Computed values

## CrGa2S4 (P-3m1, No. 164)
TM results
magnetization M: 0.52 μ_B/atom

## Ti3TaIn2C2 (P3m1, No. 156)
DFT (LDA) results
computed E_gap: 0.00 eV

## SrTeSO6 (R3, No. 146)
vdW-DF3-opt1 results
remark: doubtful
harmonic average of the effective mass of holes over crystal directions: 3.759 mₑ

## Y2AgSn (Amm2, No. 38)
DFT (PBEsol) results
remark: without LO-TO splitting
highest optical phonon frequency at Γ: 182 cm^-1

## Cr3Si-type trimolybdenum silicide
OFR2 results
computed E_gap: 0.00 eV
experiment: band gap 0 eV (a metal, no gap)

## WMo2S2Se4 (Cm, No. 8)
rVV10 results
remark: without LO-TO splitting
highest optical phonon frequency at Γ: 386 cm^-1

## Sn2SSe2Te (P3m1, No. 156)
rMS-RPBEl results
density of states within about 0.2 eV of the Fermi energy: 0.205 states/eV per atom

## TaRhCoZn (I-4m2, No. 119), at 20 GPa
DFT (r2SCAN) results
atomic volume: 12.6 A^3/atom

## Sc2CrMn2Fe (C2/m, No. 12)
r2SCAN+rVV10 results
remark: doubtful: the run may have ended in a false, metastable or unconverged electronic or spin state
magnetization M: 1.67 μ_B/atom

## Ca3InO (Pm-3m), at 2 GPa
rMS-RPBEl results
density of states within about 0.2 eV of the Fermi energy: 0.658 states/eV per atom

## MnFe2Co3 (P4/mmm), +2.4% biaxial strain in the (110) plane, other dimensions held
hybrid DFT (HSE06) results
density of states within about 0.2 eV of the Fermi energy: 0.287 states/eV per atom
electron spin polarization in an energy window around E_F: -27.65 %
maximum local spin moment: 3.784 μB
elastic strain energy: 14.98 meV/atom
mean in-plane stress σ_∥ (positive = tensile): 7.440 GPa

## Tl2SnCd2Te4 (C2/m, No. 12)
DFT (PBEsol) results
harmonic average of the effective mass of holes over crystal directions: 0.263 mₑ
Voigt–Reuss–Hill shear modulus: 12.39 GPa
modulus of elasticity (Hill average): 32.09 GPa
Voigt-Reuss-Hill Poisson ratio ν_VRH: 0.295
longitudinal acoustic velocity (polycrystalline average): 2.412 km s⁻¹

## BiCrO3 (bismuth chromite) (R3c, No. 161)
MACE-MPA-0 (machine-learned potential) results
remark: without LO-TO splitting
highest optical phonon frequency at Γ: 690 cm^-1

## ZrPtS3Te (P3m1, No. 156)
r2SCAN+rVV10+SOC results
atomic volume: 23.0 A^3/atom

## Zr6Al3CN2 (C2/m, No. 12)
r2SCAN-L results
density of states within about 0.4 eV of the Fermi energy: 0.364 states/eV per atom

## RbAuICl (R3m)
evGW@r2SCAN results
computed E_gap: 6.75 eV

## Hf3GaN2 (Immm, No. 71)
optB88-vdW results
computed E_gap: 0.00 eV

## LuNiCuZn (R3m)
DFT (r2SCAN) results
crystal density: 9.431 g cm⁻³
average nearest-neighbor distance: 2.499 Å
length of lattice vector a: 4.137 Å
c-axis lattice parameter: 12.92 Å
mean Lu-site bond distance (CN = 14): 3.000 Å

## Ta3W3N4 (P4mm)
PET-OMat-S (machine-learned potential) results
formation energy per atom: -0.66 eV atom⁻¹

## CoCuW2P4 (P-3m1, No. 164)
DFT (PBEsol) results
remark: without LO-TO splitting
highest optical phonon frequency at Γ: 396 cm^-1

## AgIr7 (P4/mmm, No. 123), -1.5% biaxial strain in the (110) plane, other dimensions held
DFT (r2SCAN) results
lowest zone-center optical phonon frequency (negative if imaginary): 54.01 cm^-1

## W2TiMoTe8 (Pmm2)
hybrid DFT (HSE06) results
computed E_gap: 0.00 eV

## Te3SeO8 (Pm, No. 6)
r2SCAN+D3(BJ) results
crystal density: 5.416 g cm⁻³
average nearest-neighbor distance: 1.810 Å
length of lattice vector a: 4.369 Å
length of lattice vector b: 5.261 Å
c-axis lattice parameter: 7.867 Å
lattice angle β of the conventional cell: 90.75 °

## NaRa2O6Br (Fm-3m, No. 225)
WC results
remark: doubtful
harmonic average of the effective mass of holes over crystal directions: 2.699 mₑ

## SrCa2Zn3 (P4/mmm, No. 123)
DFT (r2SCAN) results
length of lattice vector a: 3.749 Å
c-axis lattice parameter: 11.10 Å
crystal density: 3.871 g cm⁻³
average nearest-neighbor distance: 3.192 Å

## Ba2PtO4 (Cmmm, No. 65)
B1WC results
computed smallest direct gap: 2.041 eV

## InGa3AlAs2Sb3 (Cm, No. 8)
hybrid DFT (HSE06) results
harmonic average of the effective mass of holes over crystal directions: 0.115 mₑ
energy of mixing ΔE_mix (reference states: Ga4AlAs2Sb3 and In4AlAs2Sb3, both in space group Cm): 12.29 meV/atom

## 2H-silicon
spline MEAM (force field) results
lowest zone-center optical phonon frequency (negative if imaginary): 156.0 cm^-1

## CaFe2As2 (Ca122) (P-3m1, No. 164)
hybrid DFT (HSE06) results
remark: not the ground state; doubtful
atomic volume: 20.6 A^3/atom

## LaGa2Al2 (I4/mmm, No. 139)
DFT (PBEsol) results
room-temperature resistivity: 17.9 μΩ·cm

## InAlPSb (P222_1, No. 17)
DFT (r2SCAN) results
computed E_gap: 0.68 eV

## SnSb2S2Te2 (R3m, No. 160)
SOGGA results
remark: doubtful: it includes the strain energy of another functional's geometry
formation energy per atom: -0.21 eV atom⁻¹